First-principles data

1. calcium cadmium nickel oxide (Ca2CdNiO6) in P4/mmm, at the lattice parameters of Ca2MnNiO6: DFT-PBEsol net moment 0.07 μB/atom